First-principles data

r2SCAN gives an O atom (bonded to 3 In; 2.37 Å from the defect) at an O vacancy (charge +2; the missing O was bonded to 4 In; nearest metals In at 2.0 Å, In at 2.2 Å, In at 2.3 Å, In at 2.3 Å and Ga at 3.4 Å) in a-InGaZnO (In:Ga:Zn = 10:1:1) (remark: not checked against measurements; a learned potential made the glass; without the cell's charged background, about 0.2 eV higher per unit of positive charge; with the core hole its sign may differ) an initial-state O 1s binding-energy shift (relative to its element's mean in the defect-free film) of 0.27 eV and an initial-state O 1s binding-energy shift (relative to the same atom without the defect) of 0.29 eV. LC-ωPBE-D3(BJ)/SMD//B3LYP-D4 predicts that the aqueous cleavage of the Si-O bond of Si(OH)3-OH by OH⁻ (2 further explicit waters, etchant at 1 mol/L, associative path) (remark: this method missed its lab check; the change with temperature is unreliable) has a log10 of the Eyring rate per bond in s⁻¹ (80 °C, 1 mol/L of etchant) of 5.8.